According to HSE06 ΔSCF on r2SCAN+rVV10 geometries, a C atom (in a molecule with no bond to the surface; bonded to H and 2 C) of intact adsorbed 2,2,6,6-tetramethyl-3,5-heptanedione (enol) on surface-hydroxylated (0001) α-Al2O3 (areal density of bridging OH = 15.3 nm⁻²) (surface concentration Γ = 0.73 nm⁻²) (remark: its lab check passed, but had no case like this) has a core-level C 1s binding energy (from the vacuum level of the adsorbate-free surface, calibrated to one measured line) of 289.42 eV.